gaseous TaCl(OEt)⁻, triplet, anion of: chloro(ethoxo)tantalum by ωB97X-D3(BJ) (remark: a ground state's spin is unsure) => Hirshfeld charge on Ta -0.32 e, Hirshfeld charge on Cl -0.37 e, net Hirshfeld charge on the ethoxide ligand -0.31 e, Hirshfeld atomic spin population of tantalum 1.99, Hirshfeld atomic spin population of chlorine 0.01, integrated Hirshfeld spin density on the ethoxo ligand 0.00
gaseous Ta(NtBu)(OH), name: (tert-butylimido)(hydroxo)tantalum by ωB97X-D3(BJ) => Hirshfeld charge on Ta 0.39 e, sum of Hirshfeld atomic charges over the N-t-Bu ligand -0.24 e, Hirshfeld charge on the OH ligand -0.14 e